{"formula": "α-cristobalite SiO2(101) with 4.9 single silanols per nm²", "case": "band of the O-H stretch of hydrogen-bonded OH bonded to Si (one mode per cell) at the reacting site after the step Zr-O-H* + HfCl4 → Zr-O-HfCl3* + HCl (earlier: ZrCl4 binds at O-H and loses Cl as HCl, then H2O replaces the grafted group's Cl with OH, releasing HCl (three times)), 1.6 nm² cell", "xc": "rev-vdW-DF2", "remark": "such values missed their lab check in r2SCAN+rVV10; the product may have lower forms", "harmonic frequency [cm⁻¹]": 3402}
{"formula": "HfO2(-111) (monoclinic, clean surface)", "case": "band of the Hf-Cl stretch of Cl bonded to Hf (one mode per cell) at the reacting site before the step HfCl3* → HfCl2* + Cl* (earlier: HfCl4 dissociates at its bond to Cl), cell area 1.3 nm²", "xc": "DFT-PBEsol", "remark": "such values missed their lab check in r2SCAN+rVV10", "harmonic frequency [cm⁻¹]": 393}
{"formula": "β-Si3N4(0001) with NH2 and NH coverages of 6.0 and 6.0 nm⁻²", "case": "band of the antisymmetric N-B stretch of BH2 bonded to B and N (2 modes per cell) at the reacting site after the step N-H* + B2H6 → N-B2H5* + H2, cell area 1.5 nm²", "xc": "r²SCAN+rVV10", "remark": "such values missed their lab check in r2SCAN+rVV10; the product may have lower forms", "intensity-weighted average harmonic wavenumber [cm⁻¹]": 734, "harmonic wavenumber ν̃ of the deuterated analogue (D instead of H) [cm⁻¹]": 672}
{"formula": "H-terminated Si(100)-(2×1) (one H per dimer atom)", "case": "band of the antisymmetric stretch of H bonded to two B (the lower in wavenumber of 2 such; one mode per cell) at the reacting site after the step Si-H* + B2H6 → Si-B2H5* + H2, cell area 1.2 nm²", "xc": "rev-vdW-DF2", "remark": "the product may have lower forms", "harmonic frequency [cm⁻¹]": 1597}